Simulation summary

formula  space group  system  theory  remark  result
TiNb5  C2/m  -  PBEsol  -  density of states within about 0.2 eV of the Fermi level 1.536 states/eV per atom; shear modulus (Hill average) 30.25 GPa; Young's modulus (Hill average) 85.63 GPa; Poisson's ratio (Hill average) 0.415; longitudinal speed of sound in a polycrystal 5.056 km/s; transverse speed of sound in a polycrystal 1.923 km/s
Zr3TiBi2Sb2  P3m1  -  HSE06  without LO-TO splitting  highest zone-center phonon 245 cm-1
Na5Ga2  R-3m  -  HSE06  -  bulk modulus 15 GPa
Ba3Sc2Cu2O5S2  I4/mmm  -  BEEF-vdW  -  formation energy -2.49 eV/atom
HfZr3O8  C222  -  SCAN+rVV10  doubtful  hole mass (harmonic mean over directions) 1.886 m_e
Rb3HCl2  P-3m1  -  PBEsol  -  lowest optical phonon at the zone centre (negative if imaginary) 46.34 cm⁻¹; mean electronic relative permittivity 2.535; long-wavelength refractive index (mean over directions) 1.592; birefringence (extraordinary less ordinary index) 0.000
CdCo3O4  R-3m  -  PBEsol+SOC  not the ground state  density of states within about 0.2 eV of the Fermi level 1.212 states/eV per atom; largest spin moment on one atom 2.507 μB; largest orbital moment on one atom, in size 0.194 μB
InGa2N3  Imm2  at a pressure of 5 GPa  PBEsol  -  theoretical smallest direct gap 0.810 eV
GaAl3As2PSb  Cm  -  r²SCAN+D3(BJ)  -  formation energy -0.46 eV/atom
WMo2Ru5  Fmm2  -  PET-OMAD-S (machine-learned potential)  -  formation energy -0.04 eV/atom
TiTa5C6  P-3m1  -  PBEsol  without LO-TO splitting  highest zone-center phonon 690 cm-1
NiAs-type SnCu  -  under biaxial strain of +2.4% in the (10-10) plane, other dimensions fixed  LAK  -  density of states within about 0.2 eV of the Fermi level 0.327 states/eV per atom; mean Fermi velocity 11.66 10⁵ m/s